Simulation summary

Compound	Space group	System	Functional	Remark	Result
Lu2S3	R-3c, rhombohedral	-	DFT (PBE)	doubtful: it includes the strain energy of another functional's geometry	formation energy -2.00 eV atom⁻¹
SiMoN2H4	Amm2	sheet, 2 layers	HSE06@PBE	-	ionization potential (IP) 6.93 eV